First-principles data

Formula; Space group; System; Method; Result
orthorhombic MgHgS₂; Pna2₁; -; r2SCAN; highest polar longitudinal optical phonon frequency 391 cm⁻¹
orthorhombic La₃CuO₂S₃; Pnma; for T = 600 K; r2SCAN; "cubic-to-harmonic force ratio in percent at classical thermal displacements 22; percentage contribution of four-phonon processes to the scattering of heat-carrying phonons 13; percentage of κ_lat carried by phonon coherences 21"